Q: What does MACE-MPA-0 (machine-learned potential) give for Hf4CuC2S (space group P-6m2) (remark: doubtful: the cell is unstable against strain in DFT)?
A: The bulk modulus is 127 GPa.

Q: What does SOGGA give for Rb5H4Cl (space group Immm)?
A: The bulk modulus is 13 GPa.